Simulation summary

rock-salt AgCl in Fm-3m (started as P21/m) was studied in SevenNet-l3i5 (machine-learned potential), where its enthalpy of formation equals -0.5 eV per atom. As measured, it has a formation enthalpy of -127 kJ/mol (298.15 K).